Q: What does r2SCAN meta-GGA give for the 180° domain wall on (10-10) in wurtzite CuBr (the zigzag inversion boundary IDB*) (remark: not checked against measurements; the functionals may have ended in unlike forms of the wall)?
A: The DW energy is 2.2 mJ/m².